Computed values

BEEF-vdW against the same structure gives RbMn₃AlO₈ [R-3m] (compare: structure) a ΔE(BEEF-vdW) vs. the trial's reported lower-lying structure of -3 meV atom⁻¹.
BEEF-vdW against the same structure predicts that LiCaBi [P-62m] (compare: structure) has a ΔE(BEEF-vdW) vs. the trial's reported lower-lying structure of 5 meV atom⁻¹.